DFT results

1. cobalt (Fm-3m, no. 225), surface step with line direction [010] on the (100) plane, unreconstructed, one layer high, from the vicinal (401) surface with terraces 6.9 Å wide, for the Co atom with 9 neighbours within 2.94 Å: DFT (PBEsol) outward displacement from the bulk position normal to the vicinal surface 0.01 Å, mean bond strain with respect to the bulk crystal -0.5 %, mean energy of the filled d states (E_F set to zero) -2.10 eV, atomic magnetic moment 1.75 Bohr magnetons